Computed values

| compound | case | theory | remark | result |
|---|---|---|---|---|
| low-density amorphous structure of InGaZnO4 at 4.75 grams per cubic centimetre | O atom (neighbours Ga at 1.84 Å (which has 4 O), Zn at 1.94 Å (4 O), In at 2.12 Å (5 O)), sample 8, generated by quenching, no defect introduced | r2SCAN ΔSCF | not checked against measurements; a learned potential made the glass | O 1s core-level binding energy shift relative to the O average in the defect-free film -0.20 eV |
| methylated a-SiO2 slab modeling SiOCH, bearing 2.8 Si-CH3 groups and 1.4 OH groups per nm² | bis(ethylcyclopentadienyl)ruthenium adsorbed on a full inhibitor layer of (diethylamino)trimethylsilane (bound by SiMe3(NEt2) + H* → SiC3H9* + C4H11N; 0.7 per nm²), supercell area of 1.45 nm² | transition-state theory on optB88-vdW//r2SCAN+rVV10 | not checked against measurements; one patch of a glass that a learned potential made; the slab may have a lower form; with estimated vibrations | Arrhenius E_des for intact molecular desorption at 250 °C 0.97 eV; 150 °C rate constant for desorption as the intact molecule, as log10(k/s⁻¹) 6.6; 250 °C rate constant for desorption as the intact molecule, as log10(k/s⁻¹) 8.9; 350 °C rate constant for desorption as the intact molecule, as log10(k/s⁻¹) 10.4 |